Calculated properties

KNi₄O₈ (space group P2/m, No. 10) by r2SCAN+U -> magnetic moment 0.08 μB/atom
CsOH·4H2O (space group P1) by PBE -> magnetic moment 0.00 μB/atom
Li₂Ba₂Ir₂O₉ (space group P3̄m1, No. 164) by r²SCAN -> magnetic moment 0.40 μB/atom
NiAsTe (space group P2₁3, No. 198) by r2SCAN+rVV10 -> magnetic moment 0.00 μB/atom